At the r2SCAN+rVV10 level, 4-hydroxypent-3-en-2-one adsorbed on the bare Cu(100) surface (coverage 0.99 per nm², intact) shows a shortest bond from adsorbate C to surface Cu of 2.06 Å, a shortest bond from adsorbate O to surface Cu of 2.00 Å, a largest change in C-O bond length on adsorption of 0.105 Å, a largest C-C bond length change, adsorbed minus free molecule of 0.078 Å and a largest change in O-H bond length on adsorption of -0.028 Å.

According to RPBE//r2SCAN+rVV10, the reaction OH(surface) + 1/2 F2(g) → F(surface) + 1/2 O2(g) + 1/2 H2(g) on amorphous HfO₂ with an initial OH coverage of 6.7 nm⁻², after substitution of 1.7 OH/nm² by F (1.20 nm² cell) (remark: not checked against measurements; one patch of a glass that a learned potential made) has a mean reaction energy between zero coverage and this coverage of -1.03 eV.

According to ωB97M-V//ωB97X-D3(BJ), gas-phase bond cleavage in CH₂SH⁻ yielding HSCH + H⁻ (parent molecule: sulfanylmethyl radical) (remark: not checked against measurements) has a ΔE of dissociation at 0 K of 3.49 eV.

At the HSE06 on r2SCAN geometries level, an H atom (neighbours In at 1.80 Å (which has 4 O), Zn at 1.92 Å (4 O); nearest O at 2.66 and 2.70 Å) at an O vacancy holding one H (charge 0; as H on metal; the missing O was bonded to 1 In, 1 Ga and 1 Zn; nearest metals In at 1.9 Å, Zn at 2.1 Å, Ga at 2.3 Å, In at 3.3 Å and In at 3.4 Å) in amorphous In-Ga-Zn oxide (In:Ga:Zn = 2:3:1) (remark: not checked against measurements; a learned potential made the glass; it may ionize in a larger cell; this form is never the stable one in HSE06) shows a ¹H Fermi contact hyperfine coupling of 186 MHz, a principal value of A(¹H) with the smallest magnitude of 181 MHz, a ¹H A-tensor principal value (middle by absolute value) of 182 MHz and a ¹H HFCC (largest-magnitude principal component) of 193 MHz.

According to LAK on r2SCAN geometries, an In atom (neighbours O at 2.06, 2.10, 2.13, 2.19 and 2.33 Å; nearest metal Ga at 3.03 Å; 4.63 Å from the defect) at an O vacancy (charge +1; the missing O was bonded to 1 In and 2 Ga; nearest metals Ga at 2.0 Å, In at 2.1 Å, Ga at 2.6 Å, Ga at 2.9 Å and In at 3.6 Å) in amorphous oxide of In and Ga in the atomic ratio 2:1 (remark: a learned potential made the glass; the structure isn't a minimum in HSE06; it may ionize in a larger cell; this form is never the stable one in HSE06) has an integrated s spin density within the atom's PAW sphere of 0.006 electrons, a spin-up minus spin-down p occupancy of the atom's PAW sphere of 0.001 electrons and a spin-up minus spin-down d occupation in the atom's PAW sphere of 0.000 electrons.

According to a collision-limit estimate on ωB97M-V//PBE0-D3(BJ), the gas-phase reaction MgPh2 → MgPh + Ph (remark: not checked against measurements) has a log10 of an upper bound on the high-pressure rate constant in s⁻¹ at 200 °C of -15.5, a log10 of an upper bound on the high-pressure rate constant in s⁻¹ at 300 °C of -9.4 and a log10 of an upper bound on the high-pressure rate constant in s⁻¹ at 400 °C of -5.2.

According to optB88-vdW on rev-vdW-DF2 geometries, an ordered monolayer of the thiol C8H18S (R-SH → RS* + ½ H2, R = octyl) on bare Rh(111) (4.6 molecules per nm², 2 per cell) (remark: this kind of calculation missed its lab check; such changes were mostly too negative; noisy by about 0.05 eV) has a work function difference (coated minus uncoated) of -1.69 eV.

According to rev-vdW-DF2, O(ads) on the Pt (111) facet (2.1 O atoms/nm², most stable site) has a maximum host-atom displacement of 0.10 Å and an E_strain(host) of 0.19 eV.

At the PBEsol ΔSCF on HSE06 geometries level, a Ga atom (bonded to 3 N at 1.87 to 1.89 Å; 0.0 Å from the defect's centre; 1.1 Å into the GaN from the interface at the Ga face (0001) of GaN) at a Ga dangling bond (backed by three N) (charge +1; 1.1 Å into the GaN from the interface at the Ga face (0001) of GaN) in a stack of SiO₂/GaN (polar faces) (remark: atoms' shifts narrowly missed their lab check; one small model of the interface) shows a Ga 2p binding energy shift with respect to the same atom without the defect of 1.69 eV, an initial-state Ga 2p binding energy shift relative to the same atom in the defect-free structure of 1.71 eV and a Ga 2p chemical shift due to final-state effects, relative to the same atom in the defect-free system of -0.02 eV.

According to r2SCAN-D4/SMD//B3LYP-D4 with 12 explicit outer waters, the solution equilibrium Cl^- + [TiCl(H₂O)₅]^3+ <=> [TiCl₂(H₂O)₄]^2+ + H₂O with water as the solvent (remark: the same calculation in ωB97M-V/SMD missed its lab check; the method's mean absolute error on like measurements is 1.9 log units) has a log10 of the stability constant at 25 °C of -5.2.

At the LDA level, tetragonal (P42/nmc) ZrO2 with Ba on 3.12% of the cation sites and compensating vacancies on 1.56% of the O sites (clamped to the polar phase's (001) plane at -1% biaxial strain, in its own lowest orientation, one quasi-random Zr31BaO63 cell) (remark: not checked against measurements) shows a smallest pseudocubic lattice constant of 4.967 Å, a pseudocubic lattice parameter bpc, with apc ≤ bpc ≤ cpc of 5.075 Å and a largest pseudocubic lattice parameter of 5.180 Å.

According to ωB97M(2)//PBE0-D3(BJ), the gas-phase reaction Co(tmeda)Cl2 → Co(tmeda)Cl + Cl (tmeda: tetramethylethylenediamine) (remark: not checked against measurements) has a ΔrH(298 K) of 391.6 kJ mol⁻¹.

At the r2SCAN+rVV10 level, the reaction O-H* + Zr(NMe2)4 → O-Zr(NMe2)3* + HNMe2 (first ligand exchange) on low-cristobalite SiO₂(101) with 4.9 single silanol groups per square nanometre (1.63 nm² cell) (remark: this method missed its lab check on barriers; no saddle was found; the barrier from the intact adsorbed state is unknown) shows an activation barrier from the start of the path of 0.00 eV and a maximum uphill energy along the full pathway through desorption, from any state to any later one of 0.94 eV.

At the DLPNO-CCSD(T)/CBS//B3LYP-D4 plus ωB97M-V/SMD solvation level, the aqueous reaction HF + SiF3(N(SiH3)2) → SiF4 + SiH3(NHSiH3) (undissociated molecules at 1 mol/L in pure water, no explicit solvent) (remark: checked against only a few measurements; the continuum hydrates HF too weakly) shows a reaction Gibbs energy ΔrG at 25 °C of -53.4 kJ mol⁻¹.

At the r2SCAN level, h-BN-like Al₀.₆₇Sc₀.₃₃N with 16.7% Lu substitution on the cation sublattice, layers constrained to be planar (stress-free, one quasi-random Al24Sc16Lu8N48 cell) (remark: not checked against measurements) shows an a-axis lattice parameter of 3.526 Å and a lattice constant c of 4.439 Å.

According to r2SCAN + Boltzmann transport with a constant relaxation time, RhSn₄ (I4₁/acd, No. 142) (r2SCAN structure) (remark: this method missed its lab check on Hall coefficients for a constant mean free path; a component's sign depends on the scattering that is assumed) has an ordinary Hall coefficient R0 at 295 K in a weak field parallel to a (negative for electron-like carriers) of 5.89 ×10⁻¹⁰ m³/C, an ordinary Hall coefficient R0 in the low-field limit (T = 295 K, H ∥ c, negative for electrons) of 1.16 ×10⁻¹⁰ m³/C and an ordinary RH at 295 K (low-field limit, directional average, negative if electron-like) of 4.32 ×10⁻¹⁰ m³/C.